Calculated properties

Within MS-PBEl, indium monoantimonide [Cmcm] (+1% (100) biaxial strain) (remark: doubtful: the cells may differ in a second way, such as a distortion that only some of them made, so their differences needn't come from the stated change) is found to have an electronic DOS in a window of about ±0.4 eV centered on the Fermi energy of 0.408 states/eV per atom and a strain energy per atom of 3.533 meV atom⁻¹.